Y$_{Si}$ in β-Si$_{3}$N$_{4}$ (charge +1, spin 1, about Cs symmetry, nucleus: N with 3 Si at 1.74 to 1.78 Å, 2.78 Å from the atom with the most spin, mean of 2 alike) was studied in HSE06, where its principal ¹⁴N hyperfine value (smallest in size) equals 0.89 MHz, its principal ¹⁴N hyperfine value (middle in size) equals 0.90 MHz, its principal ¹⁴N hyperfine value (largest in size) equals 10.2 MHz and its core-polarization part of the isotropic ¹⁴N hyperfine coupling equals -2.94 MHz.